Formula, Symmetry, Case, Functional, Remark, Result
amorphous indium gallium oxide with an atomic In:Ga ratio of 1:5, -, "Ga atom (with a share of the trapped electrons; neighbours O at 1.96, 1.97, 2.00 and 2.05 Å; nearest metal Ga at 2.50 Å; 1.79 Å from the defect) at an O vacancy (charge 0; the missing O was bonded to 3 Ga; nearest metals Ga at 1.4 Å, Ga at 1.8 Å, Ga at 2.2 Å, Ga at 3.4 Å and Ga at 3.4 Å)", r2SCAN ΔSCF, not checked against measurements; a learned potential made the glass, ΔE_B(Ga 2p) with respect to the pristine-film Ga average -0.39 eV
Be-Hf co-doped wurtzite AlN with 8.33% Be and 8.33% Hf on the cation sites, -, "zero stress, one Al40Be4Hf4N48 SQS supercell, coherent switching path through the planar layered-hexagonal structure", r2SCAN+rVV10, -, mean anion–cation relative displacement 1.124 Å; path-averaged Z* per anion -2.96 e
hafnon (HfSiO4), -, "Ti at the Hf position (Ti_{Hf}), charge -1, spin 1/2, about D2d symmetry, nucleus: Si with 4 O at 1.61 to 1.63 Å, 2.97 Å from the atom with the most spin, mean of 2 alike", DD-PBE0 on HSE06 geometries, the isotropic part lacks core polarization, ²⁹Si a_iso -0.60 MHz; anisotropic ²⁹Si hyperfine constant b (A∥ = a + 2b) -0.54 MHz
isolated slab with 6 metal-atom layers built from bulk antipolar Pbca Hf0.5Zr0.5O2 in the (100) orientation, -, "10.0 × 5.2 × 5.1 Å cell setting, Hf/Zr ordered in alternate layers, 2 excess O bound as peroxide per 27 Å² of each surface", r2SCAN+rVV10, not checked against measurements, "avg. cation Bader charge, cation layer no. 1 from surface, avg. of both faces 2.59 e; avg. cation Bader charge, cation layer no. 2 from surface, avg. of both faces 2.67 e; avg. cation Bader charge, cation layer no. 3 from surface, avg. of both faces 2.67 e"
β-Si3N4, P6_3/m, "Cd at the Si position (Cd_{Si}), charge 0, spin 1, about Cs symmetry, nucleus: N with 3 Si at 1.74 to 1.77 Å, 2.86 Å from the atom with the most spin, mean of 2 alike", HSE06, -, ¹⁴N isotropic hyperfine coupling constant 2.15 MHz; ¹⁴N anisotropic hyperfine constant b (A∥ = a + 2b) 1.88 MHz; C_Q(¹⁴N) -1.69 MHz; nuclear quadrupole coupling asymmetry η 0.03; local spin population from Voronoi analysis 0.063 electrons; s contribution to the site's PAW-sphere spin magnetisation 0.002 electrons
hydroxylated β-Ga2O3(010) surface with 5.8 terminal and 5.8 bridging OH groups per nm², -, "N atom (in C9H17N2Zr; bonded to 2 C and Zr, and to Ga of the surface) of the adsorbed product of the step O-H* + ZrCp(NMe2)3 → O-Zr(C5H5)(NMe2)2* + HNMe2, adsorption density 0.73 nm⁻²", r2SCAN+rVV10, the product may have lower forms, distance from N to its nearest bonded C neighbour 1.46 Å; longest N-C bond distance 1.47 Å; N-Zr bond distance 2.33 Å; r(N_ads–Ga_surf) 2.11 Å; z coordinate relative to the highest non-hydrogen atom of the slab without adsorbate 0.4 Å
the gas-phase ligand exchange MoO2(CH3)Cl + Al(CH3)3 → MoO2(CH3)2 + Al(CH3)2Cl, -, -, transition-state theory with Eckart tunneling on ωB97M-V//ωB97X-D3(BJ), "not checked against measurements; part of the path wasn't followed, so the barrier may be higher; overstated, as the saddle lies below the reactants", log10 of the high-pressure-limit rate constant (cm³ molecule⁻¹ s⁻¹) at 100 °C -9.7; log10 of the high-pressure-limit rate constant (cm³ molecule⁻¹ s⁻¹) at 200 °C -10.5; log10 of the high-pressure-limit rate constant (cm³ molecule⁻¹ s⁻¹) at 300 °C -11.3; log10 of the high-pressure-limit rate constant (cm³ molecule⁻¹ s⁻¹) at 400 °C -11.8
α-cristobalite SiO2(101) with 4.9 single silanols per nm², -, "surface O atom (bonded to Si, and to V of the adsorbate; 0.3 Å below the adsorbate-free surface's top heavy atom) beside the adsorbed product of the step O-VO(OiPr)2* → O-VHO(OiPr)* + Me2C=O (earlier: VO(OiPr)3 binds at O-H and loses OiPr as iPrOH), coverage 0.61 per nm²", r2SCAN+rVV10, the product may have lower forms, O-Si bond distance 1.62 Å; bond length between surface O and adsorbate V 1.77 Å
"La,Ta-codoped polar orthorhombic ZrO2 (Pca2₁) with 6.25% La and 6.25% Ta on the cation sites", -, "(001) film, +2% biaxial strain, one Zr28La2Ta2O64 SQS, lowest-barrier unconstrained switching path found, 32 f.u.", LDA, not checked against measurements; the path passes a structure below both polar states; its saddle is one of uniform reversal, ferroelectric switching energy barrier 18.3 meV per formula unit
amorphous In-Ga-Zn oxide (In:Ga:Zn = 1:2:1), -, "In atom (bonded to 5 O; 3.93 Å from the defect) at an O vacancy with one H 2.3 Å away (charge -1; as H on metal; the missing O was bonded to 1 In, 2 Ga and 1 Zn; the metals nearest to the vacant site are Ga at 1.6 Å, In at 1.7 Å, Ga at 2.5 Å, Zn at 2.6 Å and In at 3.7 Å)", r2SCAN, "such values missed their lab check, which had only other elements; a learned potential made the glass; metals trap two of the electrons, and in HSE06 such forms are almost never as stable as charge +1", ¹¹⁵In C_Q -270 MHz; asymmetry parameter of the nuclear quadrupole interaction 0.22
4H-SiC, P63mc, "Be on Si's site next to Sc on Si's site, 4H polytype, charge -2, spin 1/2, on the hexagonal site of Si and the quasi-cubic site of Si, about Cs symmetry, nucleus: Si with 4 C at 1.86 to 1.89 Å, 4.5 Å from the atom with the most spin, mean of 2 alike", DD-PBE0 on HSE06 geometries, -, local spin population from Voronoi analysis 0.008 electrons
clean monoclinic ZrO2(-111) surface, -, "surface Zr atom (bonded to 6 O, and to P of the adsorbate; 1.1 Å below the adsorbate-free surface's top heavy atom) beside intact adsorbed PH3, adsorption density 0.75 nm⁻²", PBEsol ΔSCF on r2SCAN+rVV10 geometries, "its lab check passed, but had no case like this; less sure for a transition metal in a compound", Zr 3d5/2 binding energy shift relative to the substrate peak 0.10 eV